Computed values

the gas-phase reaction Si(OCH3)3(CH2CH2CH3) + cyclo[NHSiH2NHSiH2] → Si(OCH3)2(CH2CH2CH3)(cyclo[NSiH2NHSiH2]) + CH3OH, second reactant: a molecular model of a silazane ring of two Si; surface modeled: silicon nitride
functional: transition-state theory with Eckart tunneling on ωB97M-V//ωB97X-D3(BJ)
remark: not checked against measurements; a structure keeps a stray imaginary mode
log10 of the fraction of collisions leading to reaction at 100 °C (high-pressure limit): -23.4
log10 of the fraction of collisions leading to reaction at 200 °C (high-pressure limit): -20.0
log10 of the fraction of collisions leading to reaction at 300 °C (high-pressure limit): -17.8
log10 of the fraction of collisions leading to reaction at 400 °C (high-pressure limit): -16.1

Ru (0001), bare, reaction Mo(C6H6)2 → C12H11Mo* + H* (by C-H scission), 1.01 nm² periodic slab, gas held at 10 Pa
functional: transition-state theory on r2SCAN+rVV10
remark: this method missed its lab check on sticking probabilities; a structure isn't fully relaxed; crowded by its periodic images
log10 of the probability of reaction per gas-surface collision at 250 °C: 0.0

gas-phase reaction Ru(EtCp)(dmpd) + Si(OH)(NH2)3 → Ru(OSi(NH2)3)(EtCp) + Hdmpd, second reactant: a molecular model of a silanol on nitride; surface modeled: silicon nitride; Hdmpd: 2,4-dimethyl-1,3-pentadiene, dmpd: 2,4-dimethylpentadienyl
functional: transition-state theory with Eckart tunneling on ωB97M-V//ωB97X-D3(BJ)
remark: not checked against measurements; part of the path wasn't followed, so the barrier may be higher
log10 of the fraction of collisions leading to reaction at 100 °C (high-pressure limit): -18.4
log10 of the fraction of collisions leading to reaction at 200 °C (high-pressure limit): -16.1
log10 of the fraction of collisions leading to reaction at 300 °C (high-pressure limit): -14.5
log10 of the fraction of collisions leading to reaction at 400 °C (high-pressure limit): -13.4

Mo (110), bare, reaction MoO2Cl2 → MoO2Cl* + Cl* at a full inhibitor layer of benzotriazole (bound by benzotriazole → C6H5N3*; 2.0 per nm²), less one molecule per cell,, 1.54 nm² periodic slab, gas held at 10 Pa
functional: transition-state theory on rev-vdW-DF2//r2SCAN+rVV10
remark: not checked against measurements; an upper limit; with estimated vibrations
log10 of the probability of reaction per gas-surface collision at 400 °C: 0.0

gas-phase abstraction Ru(EtCp)(dmpd) + H → Ru(cyclo[C(CH2CH2)CHCHCHCH])(dmpd) + H2, dmpd: 2,4-dimethylpentadienyl
functional: transition-state theory with Eckart tunneling on ωB97M-V//ωB97X-D3(BJ)
remark: not checked against measurements
log10 of the fraction of collisions leading to reaction at 100 °C (high-pressure limit): -7.8
log10 of the fraction of collisions leading to reaction at 200 °C (high-pressure limit): -6.7
log10 of the fraction of collisions leading to reaction at 300 °C (high-pressure limit): -5.9
log10 of the fraction of collisions leading to reaction at 400 °C (high-pressure limit): -5.3

gas-phase oxidative addition MoHCp(CO)2 + NH3 → MoH2(NH2)Cp(CO)2
functional: transition-state theory with Eckart tunneling on ωB97M-V//ωB97X-D3(BJ)
remark: this method missed its lab check on rates; may be far slower at low pressure; the pair may be trapped as a complex
log10 of the fraction of collisions leading to reaction at 100 °C (high-pressure limit): -8.7
log10 of the fraction of collisions leading to reaction at 200 °C (high-pressure limit): -7.9
log10 of the fraction of collisions leading to reaction at 300 °C (high-pressure limit): -7.3
log10 of the fraction of collisions leading to reaction at 400 °C (high-pressure limit): -6.8

amorphous Al2O3 with 7.2 OH per nm², reaction [C4H9O3P]H* + MoO2Cl2 → [C4H9O3P]MoO2Cl* + HCl at a full inhibitor layer of butylphosphonic acid (bound by BuPO3H2 + OH* → PC4H10O3* + H2O; 5.4 per nm²), less one molecule per cell,, 1.11 nm² cell, gas at 10 Pa
functional: transition-state theory on r2SCAN+rVV10
remark: not checked against measurements; no saddle was found; one patch of a glass that a learned potential made; the products lie above the transition state; the reference layer relaxed to a lower form; the slab has a lower form; with estimated vibrations
log10 of the probability of reaction per gas-surface collision at 400 °C: -2.7

gas-phase reaction MoF6 + cyclo[NHSiH2NHSiH2] → Mo(cyclo[NSiH2NHSiH2])F5 + HF, second reactant: a molecular model of a silazane ring of two Si; surface modeled: silicon nitride
functional: transition-state theory with Eckart tunneling on ωB97M-V//ωB97X-D3(BJ)
remark: not checked against measurements; a structure keeps a stray imaginary mode
log10 of the fraction of collisions leading to reaction at 100 °C (high-pressure limit): -13.8
log10 of the fraction of collisions leading to reaction at 200 °C (high-pressure limit): -12.1
log10 of the fraction of collisions leading to reaction at 300 °C (high-pressure limit): -10.9
log10 of the fraction of collisions leading to reaction at 400 °C (high-pressure limit): -10.0

ligand redistribution GeCl4(g) + SiH3N(CH3)2(g) → GeCl3N(CH3)2(g) + SiH3Cl(g)
functional: transition-state theory with Eckart tunneling on ωB97M-V//ωB97X-D3(BJ)
remark: not checked against measurements; part of the path wasn't followed, so the barrier may be higher
log10 of the fraction of collisions leading to reaction at 100 °C (high-pressure limit): -14.3
log10 of the fraction of collisions leading to reaction at 200 °C (high-pressure limit): -12.6
log10 of the fraction of collisions leading to reaction at 300 °C (high-pressure limit): -11.6
log10 of the fraction of collisions leading to reaction at 400 °C (high-pressure limit): -10.8

the gas-phase silylation Cu(Me-amd) + SiH4 → Cu(SiH3) + HMe-amd, HMe-amd: N,N'-dimethylacetamidine, Me-amd: N,N'-dimethylacetamidinate
functional: transition-state theory with Eckart tunneling on ωB97M-V//ωB97X-D3(BJ)
remark: not checked against measurements; overstated, as the saddle lies below the reactants; the pair may be trapped as a complex
log10 of the fraction of collisions leading to reaction at 100 °C (high-pressure limit): -3.9
log10 of the fraction of collisions leading to reaction at 200 °C (high-pressure limit): -4.0
log10 of the fraction of collisions leading to reaction at 300 °C (high-pressure limit): -4.0
log10 of the fraction of collisions leading to reaction at 400 °C (high-pressure limit): -4.1

gas-phase reaction SiCl3(CH2CH2CH3) + Si(OH)(NH2)3 → Si(NH2)3(OSiCl2(CH2CH2CH3)) + HCl, second reactant: a molecular model of a silanol on nitride; surface modeled: silicon nitride
functional: transition-state theory with Eckart tunneling on ωB97M-V//ωB97X-D3(BJ)
remark: not checked against measurements; part of the path wasn't followed, so the barrier may be higher
log10 of the fraction of collisions leading to reaction at 100 °C (high-pressure limit): -12.0
log10 of the fraction of collisions leading to reaction at 200 °C (high-pressure limit): -11.0
log10 of the fraction of collisions leading to reaction at 300 °C (high-pressure limit): -10.3
log10 of the fraction of collisions leading to reaction at 400 °C (high-pressure limit): -9.8

wurtzite CoO(0001) with 5.7 bridging OH per nm² (a model of cobalt's native oxide), reaction MoF6 → MoF5* + F*, 1.40 nm² cell, gas at 10 Pa
functional: transition-state theory on optB88-vdW//r2SCAN+rVV10
remark: r2SCAN+rVV10 missed its lab check on sticking probabilities; a higher saddle may lie on the way; a lower path may exist; other bonds change too; the saddle may be that of another motion; this method nearly closes the oxide's gap
log10 of the probability of reaction per gas-surface collision at 250 °C: 0.0

gas-phase reaction Ru(C2H5)Cp(CO)2 + Si(OH)(NH2)3 → Ru(OSi(NH2)3)Cp(CO)2 + C2H6, second reactant: a molecular model of a silanol on nitride; surface modeled: silicon nitride
functional: transition-state theory with Eckart tunneling on ωB97M-V//ωB97X-D3(BJ)
remark: not checked against measurements
log10 of the fraction of collisions leading to reaction at 100 °C (high-pressure limit): -34.6
log10 of the fraction of collisions leading to reaction at 200 °C (high-pressure limit): -28.8
log10 of the fraction of collisions leading to reaction at 300 °C (high-pressure limit): -25.1
log10 of the fraction of collisions leading to reaction at 400 °C (high-pressure limit): -22.4

amorphous MoO3 surface bearing 4.1 OH groups per square nanometer, a model of the native oxide on Mo metal, reaction Mo(cht)(CO)3 → Mo(cht)(CO)2* + CO (Mo(cht)(CO)3 = tricarbonyl(cycloheptatriene)molybdenum), 1.46 nm² periodic slab, gas held at 10 Pa
functional: transition-state theory on rev-vdW-DF2//r2SCAN+rVV10
remark: this method missed its lab check on sticking probabilities; an upper limit; from a constrained structure, not a true saddle; one patch of a glass that a learned potential made; with estimated vibrations
log10 of the probability of reaction per gas-surface collision at 250 °C: -4.8

bare TiN(100) surface, reaction Mo(C6H6)2 → C12H11Mo* + H* (by C-H scission, on the surface's metal atoms) at a full inhibitor layer of aniline (bound by aniline → C6H6N* + ½ H2; 4.5 per nm²), 1.78 nm² periodic slab, gas held at 10 Pa
functional: transition-state theory on rev-vdW-DF2//r2SCAN+rVV10
remark: not checked against measurements; a spectator ligand has slipped on or left its metal; a structure isn't fully relaxed; with estimated vibrations
log10 of the probability of reaction per gas-surface collision at 250 °C: -40.6

gas-phase addition Mo((CH3)3CN)2(N(CH3)2)2 + H2 → MoH((CH3)3CNH)((CH3)3CN)(N(CH3)2)2
functional: transition-state theory with Eckart tunneling on ωB97M-V//ωB97X-D3(BJ)
remark: not checked against measurements; may be far slower at low pressure
log10 of the fraction of collisions leading to reaction at 100 °C (high-pressure limit): -26.5
log10 of the fraction of collisions leading to reaction at 200 °C (high-pressure limit): -22.1
log10 of the fraction of collisions leading to reaction at 300 °C (high-pressure limit): -19.1
log10 of the fraction of collisions leading to reaction at 400 °C (high-pressure limit): -16.9

protonolysis reaction SiH2Cl2(g) + N2H4(g) → SiH2ClNHNH2(g) + HCl(g)
functional: transition-state theory with Eckart tunneling on ωB97M-V//ωB97X-D3(BJ)
remark: this method missed its lab check on rates
log10 of the fraction of collisions leading to reaction at 100 °C (high-pressure limit): -8.9
log10 of the fraction of collisions leading to reaction at 200 °C (high-pressure limit): -8.1
log10 of the fraction of collisions leading to reaction at 300 °C (high-pressure limit): -7.5
log10 of the fraction of collisions leading to reaction at 400 °C (high-pressure limit): -7.1

the gas-phase ligand exchange SiBr4 + SiH2Cl2 → SiBr3Cl + SiH2BrCl
functional: transition-state theory with Eckart tunneling on ωB97M-V//ωB97X-D3(BJ)
remark: not checked against measurements
log10 of the fraction of collisions leading to reaction at 100 °C (high-pressure limit): -30.5
log10 of the fraction of collisions leading to reaction at 200 °C (high-pressure limit): -25.1
log10 of the fraction of collisions leading to reaction at 300 °C (high-pressure limit): -21.5
log10 of the fraction of collisions leading to reaction at 400 °C (high-pressure limit): -19.0

gas-phase oxidative addition Pt(CH3)2(cod) + HI → PtH(CH3)2(cod)I, cod: 1,5-cyclooctadiene
functional: transition-state theory with Eckart tunneling on ωB97M-V//ωB97X-D3(BJ)
remark: this method missed its lab check on rates; may be far slower at low pressure
log10 of the fraction of collisions leading to reaction at 100 °C (high-pressure limit): -11.7
log10 of the fraction of collisions leading to reaction at 200 °C (high-pressure limit): -10.2
log10 of the fraction of collisions leading to reaction at 300 °C (high-pressure limit): -9.2
log10 of the fraction of collisions leading to reaction at 400 °C (high-pressure limit): -8.5

ligand redistribution VCl4(g) + Al(CH3)3(g) → V(CH3)Cl3(g) + Al(CH3)2Cl(g)
functional: transition-state theory with Eckart tunneling on ωB97M-V//ωB97X-D3(BJ)
remark: not checked against measurements; part of the path wasn't followed, so the barrier may be higher; overstated, as the saddle lies below the reactants
log10 of the fraction of collisions leading to reaction at 100 °C (high-pressure limit): -3.8
log10 of the fraction of collisions leading to reaction at 200 °C (high-pressure limit): -4.2
log10 of the fraction of collisions leading to reaction at 300 °C (high-pressure limit): -4.4
log10 of the fraction of collisions leading to reaction at 400 °C (high-pressure limit): -4.5

WOCl3 + CH3Cl abstraction channel of the gas-phase WOCl4 + CH3 reaction
functional: transition-state theory with Eckart tunneling on ωB97M-V//ωB97X-D3(BJ)
remark: not checked against measurements; strong spin-orbit coupling is left out
log10 of the fraction of collisions leading to reaction at 100 °C (high-pressure limit): -5.1
log10 of the fraction of collisions leading to reaction at 200 °C (high-pressure limit): -4.7
log10 of the fraction of collisions leading to reaction at 300 °C (high-pressure limit): -4.4
log10 of the fraction of collisions leading to reaction at 400 °C (high-pressure limit): -4.2

gas-phase reaction HF + SiCl(OSiH3)3 → HCl + SiF(OSiH3)3, second reactant: a molecular model of a chloride; surface modeled: silica
functional: transition-state theory with Eckart tunneling on ωB97M-V//ωB97X-D3(BJ)
remark: not checked against measurements
log10 of the fraction of collisions leading to reaction at 100 °C (high-pressure limit): -20.6
log10 of the fraction of collisions leading to reaction at 200 °C (high-pressure limit): -17.3
log10 of the fraction of collisions leading to reaction at 300 °C (high-pressure limit): -15.1
log10 of the fraction of collisions leading to reaction at 400 °C (high-pressure limit): -13.6

protonolysis reaction WOCl4(g) + N2H4(g) → WO(NH2NH)Cl3(g) + HCl(g)
functional: transition-state theory with Eckart tunneling on ωB97M-V//ωB97X-D3(BJ)
remark: this method missed its lab check on rates; overstated, as the saddle lies below the reactants
log10 of the fraction of collisions leading to reaction at 100 °C (high-pressure limit): -3.5
log10 of the fraction of collisions leading to reaction at 200 °C (high-pressure limit): -3.9
log10 of the fraction of collisions leading to reaction at 300 °C (high-pressure limit): -4.2
log10 of the fraction of collisions leading to reaction at 400 °C (high-pressure limit): -4.3

gas-phase abstraction Rh(acac)3 + OH → Rh(CH3C(O)CHC(CH2)O)(acac)2 + H2O, acac: acetylacetonate
functional: transition-state theory with Eckart tunneling on ωB97M-V//ωB97X-D3(BJ)
remark: not checked against measurements; overstated, as the saddle lies below the reactants
log10 of the fraction of collisions leading to reaction at 100 °C (high-pressure limit): -3.2
log10 of the fraction of collisions leading to reaction at 200 °C (high-pressure limit): -3.4
log10 of the fraction of collisions leading to reaction at 300 °C (high-pressure limit): -3.4
log10 of the fraction of collisions leading to reaction at 400 °C (high-pressure limit): -3.4